crystal & space group & theory & ion-clamped dielectric constant & ionic dielectric constant ε_ion & n & refractive index anisotropy (Δn) & sub-gap reflectivity R & αel [Å³ per formula unit] \\
\hline
potassium gallium chromium oxide (KGaCr2O8) & C2/m, no. 12 & r2SCAN meta-GGA & 3.30 & 4.39 & 1.82 & 0.154 & 0.084 & 18.4 \\